Calculated properties

[LAK on r2SCAN geometries] amorphous In-Ga oxide (In:Ga = 3:1), O atom (bonded to 3 In and 1 Ga at 1.86 to 2.50 Å), defect-free, quenched sample 7 (remark: such values missed their lab check; a learned potential made the glass; the sign means little, as η is near 1): ¹⁷O quadrupole coupling C_Q (eQV_zz/h) = -2.97 MHz
[HSE06 on r2SCAN geometries] InSb (F-43m) with Be on 3.12% of the In sites (4.5×10²⁰ cm⁻³), periodic array of neutral dopants, at the undoped r2SCAN+rVV10 lattice, no spin-orbit coupling (remark: this method missed its lab check): calculated Δ(EC − EV) on doping for the host-like band edges = 0.011 eV
[HISS] a Ge vacancy near the interface of HfO2 on Ge(001), 3.2 Å into the Ge from interface 1, the upper (001) face of Ge against HfO2, at a site bonded to 4 Ge (remark: one site in one model; includes a wider rearrangement of the stack; an unsure charge correction; the same calculation in HSE06 missed its lab check): U_eff (q = +3) = 0.21 eV, U_eff (q = +2) = 0.49 eV, U_eff (q = +1) = 0.56 eV
[HSE06] HfZrO₄ (HZO) (Pc), Al-Sc pair (Al_Hf–Sc_Hf), polar orthorhombic phase, Hf and Zr in alternate (001) planes, charge -1, spin 1/2, about C1 symmetry, nucleus: Al with 6 O at 1.91 to 2.01 Å, part of the defect, 1.91 Å from the atom with the most spin (remark: this charge is never the stable one; the isotropic part lacks core polarization): ²⁷Al isotropic hyperfine coupling constant = -29.9 MHz, ²⁷Al anisotropic hyperfine constant b (A∥ = a + 2b) = 1.09 MHz
[RPBE] one W atom adsorbed on the Ta(110) slab with an applied equibiaxial tensile strain of 1.5% (remark: not checked against measurements): Ea for hopping along the fast-diffusion direction = 0.822 eV
[r2SCAN on r2SCAN+rVV10 geometries] pristine (010) facet of Pnma NiSi (smallest lattice constant b), surface Si atom (bonded to 4 Ni and Si, and to O of the adsorbate; level with the adsorbate-free surface's top heavy atom) beside intact adsorbed SiMe3(OH), at a coverage of 0.89/nm² (remark: the thin slab distorts; the surface is metastable, as it has a lower form): ground-state partial charge on Si from Bader analysis = 0.80 e, atoms-in-molecules (AIM) charge on Si with the core vacancy present and its charge counted = 0.10 e
[HSE06 on r2SCAN geometries] a-InGaO (In:Ga = 1:1), O atom (neighbours Ga at 1.88 Å (which has 4 O), In at 2.10 Å (6 O), In at 2.13 Å (4 O); 3.15 Å from the defect) at an O vacancy holding one H (charge -1; as H on metal; the missing O was bonded to 2 In and 2 Ga; nearest metals Ga at 2.3 Å, In at 2.3 Å, Ga at 2.5 Å, In at 2.7 Å and Ga at 2.8 Å) (remark: such values missed their lab check; a learned potential made the glass; it may ionize in a larger cell; metals trap two of the electrons, and in HSE06 such forms are almost never as stable as charge +1): ¹⁷O quadrupole coupling C_Q (eQV_zz/h) = 4.55 MHz, quadrupole asymmetry parameter η = 0.59
[PBEsol on HSE06 geometries] 4H-silicon carbide (P6₃mc), Au dopant on a Si site, 4H polytype, charge -2, spin 1/2, on the hexagonal site of Si, about Cs symmetry, nucleus: Si with 4 C at 1.82 to 1.90 Å, 3.1 Å from the atom with the most spin, mean of 4 alike: Voronoi atomic spin population ρ = 0.005 electrons
[RPBE//rev-vdW-DF2] Ir(cod)Cp adsorbed on Ir(111) precovered with 1.2 (Cp) per nm², 1.61 nm² cell, cod: 1,5-cyclooctadiene (remark: the same calculation in rev-vdW-DF2 missed its lab check on clean surfaces): formation energy (against Ir(cod)Cp(g)) = 0.59 eV
[r2SCAN-D4//ωB97X-D3(BJ)] product complex for the gas-phase silylation reaction MoOF₄ + SiHCl₃ → MoO(SiCl₃)F₃ + HF, spin singlet (remark: not checked against measurements): enthalpy relative to the separated reactants at 298 K = 80.3 kJ/mol
[TASK] interstitial O near the orthorhombic Hf₀.₅Zr₀.₅O₂(100)/amorphous SiO₂ interface, on the amorphous SiO₂ side of interface 2 at 0.5 Å, 1 O + 1 Zr neighbours in the 0 state and 1 Hf + 1 Si + 1 Zr in the -2 state (remark: one site in one model; the same calculation in HSE06 missed its lab check): trap level Et(0/-2) referenced to EV of orthorhombic Hf₀.₅Zr₀.₅O₂ = 1.06 eV
[ωB97M-V//ωB97X-D3(BJ)] gas-phase dissociation S(NEtMe)2 → S(NEtMe) + NEtMe (remark: not checked against measurements): ΔE_diss(0 K) = 2.02 eV
[r2SCAN+rVV10] (101) surface of α-cristobalite SiO₂ with 4.9 Q³ silanols/nm², band of the O-H stretch of hydrogen-bonded OH bonded to Hf and Si (mixed with the O-H stretch of hydrogen-bonded OH bonded to Si; one mode per cell) at the reacting site after the step O-HfI3* + H2O → O-HfI2(OH)* + HI (earlier: HfI4 binds at O-H and loses I as HI), in-plane cell area of 1.6 nm² (remark: such values missed their lab check in r2SCAN+rVV10; the product may have lower forms): vibrational frequency in the harmonic approximation = 3520 1/cm, harmonic band position after H → D exchange = 2563 1/cm
[PBEsol ΔSCF on r2SCAN geometries] α-beryllium oxide, B-H pair (B_Be–Hᵢ), charge -2, atom: O with 3 Be at 1.57 to 1.67 Å and 1 B at 1.59 Å, 1.6 Å from the defect (remark: such values missed their lab check): change in oxygen 1s binding energy from its perfect-crystal value = -1.15 eV
[HSE06 on r2SCAN geometries] a-InZnO (In:Zn = 1:5), O atom (bonded to 1 In and 3 Zn; 2.67 Å from the defect) at an O vacancy holding one H (charge -1; as H on metal; the missing O was bonded to 1 In and 3 Zn; nearest metals Zn at 1.7 Å, Zn at 1.9 Å, In at 2.1 Å, Zn at 2.6 Å and Zn at 2.9 Å) (remark: such values missed their lab check; a learned potential made the glass; it may ionize in a larger cell; metals trap two of the electrons, and in HSE06 such forms are almost never as stable as charge +1): ¹⁷O quadrupole coupling C_Q (eQV_zz/h) = -3.20 MHz
[LAK on r2SCAN geometries] amorphous multicomponent oxide with In, Ga and Zn cations in a mole ratio of 3:2:1, Ga atom (bonded to 5 O at 1.85 to 2.07 Å), melt-quench model no. 5, without defects (remark: such values missed their lab check; a learned potential made the glass): ⁷¹Ga C_Q = 20.2 MHz
[r2SCAN-D4/SMD//B3LYP-D4] the aqueous cleavage of the Si-H bond of Si(SiH3)F2-H (a cluster model of silicon) by NH2O⁻, 3 further explicit waters, etchant at 1 mol/L, associative path (remark: this method missed its lab check): ΔG of the reactant complex vs. separated reactants (25 °C) = 21.7 kJ/mol, G(first intermediate, adduct) − G(separated reactants) at 25 °C = -58.8 kJ/mol, Gibbs free energy of TS2 (Si–O bond formation with H transfer) relative to the separated reactants at 25 °C = -18.6 kJ/mol, ΔG(separated reactants → adduct Int2) at 25 °C = -35.0 kJ/mol, free energy of the third TS referenced to infinitely separated reactants (Si–H breaks and H transfer) at 25 °C = -24.6 kJ/mol, ΔG(separated reactants → product complex) at 25 °C = -143.6 kJ/mol
[RPBE//r2SCAN+rVV10] Cl-passivated Ge(111) slab, one Cl per top Ge atom, with 9.6 Cl per square nanometre adsorbed on it, removal of one surface atom as GeCl2(g), surface area of 1.25 nm² per cell (remark: not checked against measurements; a rebuilt layer, which a real surface needn't reach; an upper bound): ΔE_removal at the most favorable site found, with any ligands drawn from the surface = 0.14 eV
[r2SCAN ΔSCF on r2SCAN+rVV10 geometries] hydroxylated monoclinic ZrO₂ (001) facet with 7.5 μ-OH groups per nm², surface O atom (bonded to H and 2 Zr; accepting an H bond from O, donating an H bond to O; 0.2 Å below the adsorbate-free surface's top heavy atom) beside reacted acetic acid (split into C2H3O2 (on Zr) and H (on O)), at a coverage of 0.93/nm² (remark: its lab check passed, but had no case like this; other products may be lower): O 1s BE (vs. E_vac of the adsorbate-free surface, one-point calibration to experiment) = 536.16 eV, O 1s chemical shift referenced to the substrate's own O 1s line = 1.14 eV, O 1s initial-state shift vs. the substrate line = 0.32 eV, O 1s final-state shift vs. the substrate line = 0.82 eV
[HSE06] rhombohedral lanthanum aluminate (R3̄c), Ca-Ca pair (Ca_La–Ca_La), lowest-energy structure taken separately for each charge (remark: rough, as the host's stress is far from linear; the supercell may bias an open shell's anisotropy; not checked against measurements): rate of change of the formation energy with equibiaxial tensile strain in (001), charge +1, Fermi level at the top of the valence band = 28 meV/%, strain sensitivity of the defect formation energy under [100] uniaxial tensile stress, signed minimum over orientations (q = +1, Fermi level at VBM) = -45 meV/%, maximum strain derivative of the defect formation energy over orientations, uniaxial tension along [100], charge state +1, Fermi level at the VBM = 56 meV/%
[PBEsol ΔSCF on r2SCAN+rVV10 geometries] bare zinc-blende ZnS(110), C atom (bonded to H, N and C; one of 2 alike) of intact adsorbed pyridine, at a coverage of 0.82/nm² (remark: its lab check passed, but had no case like this; less sure, as electrons probably drifted into a level that the hole pulls down): C 1s BE (vs. E_vac of the adsorbate-free surface, one-point calibration to experiment) = 291.49 eV
[PBEsol] Ag (Fm-3m), Os on Ag's site at the 1/2⟨110⟩ edge dislocation, Burgers vector 1/2⟨110⟩, line along ⟨112⟩, glide plane (111), one defect per 9.9 Å of line: dNN(Os) in the bulk = 2.82 angstrom, Löwdin partial charge of Os in bulk material = -0.45 e
[LAK on r2SCAN geometries] a-InGaO (In:Ga = 1:2), Ga atom (bonded to 5 O at 1.88 to 2.02 Å) (the lower in coupling of 2 such), melt-quench model no. 5, without defects (remark: such values missed their lab check; a learned potential made the glass): ⁷¹Ga C_Q = -10.8 MHz
[LAK on r2SCAN geometries] amorphous-phase In₂O₃, O atom (bonded to 4 In; 2.84 Å from the defect) at two interstitial H from a split H2 (charge 0; as one H on metal and a hydroxyl; the metals nearest to either H are In at 1.7 Å, In at 2.7 Å, In at 2.8 Å, In at 2.9 Å and In at 3.2 Å) (remark: such values missed their lab check; a learned potential made the glass; includes a lasting rearrangement of the glass): ¹⁷O quadrupole coupling C_Q (eQV_zz/h) = -3.46 MHz
[a mean-field microkinetic model on RPBE//rev-vdW-DF2 (worse than guessing on published processes)] TiI₄-then-Si₂H₆ thermal ALD of TiSi₂ on Si/Ti-terminated C54 TiSi₂(131) (a < b < c), doses: 10 Pa for 2 s then 100 Pa for 10 s, with 5 s purges (remark: this model missed its lab check; some by-products' volatility is assumed; saturation is unsure, as dense layers rebuild the surface; near this end, etching may be this functional's error): highest temperature of the ALD window, scanned from 50 to 400 °C = 350 °C
[r2SCAN with a full core hole] amorphous multicomponent oxide with In, Ga and Zn cations in a mole ratio of 4:1:1, O atom (neighbours In at 2.08 Å (which has 6 O), In at 2.08 Å (6 O), In at 2.13 Å (5 O)), defect-free, melt-quenched sample 5, broadened by 1 eV, energy scale aligned to the experimental peak of ZnO (remark: not checked against measurements; a learned potential made the glass): maximum cross-section σ_max of the 1st of 2 O K-edge absorption peaks = 1.10 Mb, σ_abs at O K-edge peak 2 of 2 = 0.83 Mb
[rev-vdW-DF2] HfSSe (Se-Hf-S upward) stacked on GaSe in the AbbA BcA configuration, stacking listed bottom to top, anions in uppercase, layers strained to a common in-plane lattice constant (remark: not checked against measurements): valence-band maximum (VBM) vs. vacuum above the slab = -5.920 eV, CBM vs. vacuum (top surface) = -5.143 eV
[PBEsol ΔSCF on HSE06 geometries] Si₄O₅N₂-on-silicon system with (001) substrate orientation, added F atom (bonded to 1 Si at 1.58 Å; 3.9 Å into the amorphous Si4O5N2 from the interface) at an O vacancy with added F (charge -1; 2.1 Å into the amorphous Si4O5N2 from the interface) in a stack (remark: atoms' shifts narrowly missed their lab check; one small model of the interface): Si-VBM-referenced F 1s binding energy Eb with single-line calibration to experiment = 685.88 eV
[HSE06] GaAs (gallium arsenide), Ga-O pair (Ga_As–O_As), charge 0, spin 1/2, about C1 symmetry, nucleus: Ga with 3 As at 2.44 to 2.49 Å and 1 Ga at 2.50 Å, 2.5 Å from the atom with the most spin (remark: the isotropic part lacks core polarization): smallest-magnitude principal value of the ⁶⁹Ga hyperfine tensor = 406 MHz, middle principal value of A(⁶⁹Ga) by magnitude = 409 MHz, ⁶⁹Ga principal hyperfine coupling constant (largest in magnitude) = 588 MHz
[rev-vdW-DF2//r2SCAN+rVV10] Cl-covered Si(110), neutral S atom on Si's site, 1.25 nm² cell (remark: r2SCAN+rVV10 missed its lab check; includes a rearrangement of the surface; includes the strain of a crowded layer): segregation energy from the sixth atomic layer to the second atomic layer, negative if favourable = -0.23 eV, E_seg, 6th → 4th layer (negative if favorable) = -0.03 eV, segregation energy, sixth atomic layer to topmost atomic layer, Cl on the receiving site released to the gas as ½ Cl₂ (negative if segregation is favoured) = -0.22 eV
[r2SCAN] Ir_i in amorphous HfAl₂O₅, for q = +2, averaged over cells with only the lowest-energy site of each counted (remark: a learned potential made the glass): net atomic charge of Ir from Bader analysis = 0.88 e, total spin moment M_tot = 1 μB
[optB86b-vdW on r2SCAN geometries] VN (vanadium nitride) (P6̄m2), Ir diffusing by the vacancy mechanism, substituting for N, as a complex with a vacant N site (remark: not checked against measurements; may not be converged with the cell's size; the host rearranges differently round the pair and the lone vacancy): solute–vacancy binding enthalpy at 0 K (positive when the pair is bound) = 1.56 eV